Task: estimate the r2SCAN molecular dynamics result for the recoil ejection of Cl from the surface of initially bare α-Al2O3(0001), then modified (added HCl: 0.7 per nm²) (kick along the outward normal to the Cl atom, which has 1 Cl-Al bond to the surface and is outermost, 1.37 nm² cell at 0 K, one trajectory after a recoil of 6.718 eV).
Answer: force pulling the Cl back (at 8.79 fs) 2.67 eV/Å, force pulling the Cl back (at 19.29 fs) 2.31 eV/Å, force pulling the Cl back (at 29.79 fs) 1.76 eV/Å, force pulling the Cl back (at 41.79 fs) 1.27 eV/Å and force pulling the Cl back (at 55.29 fs) 0.84 eV/Å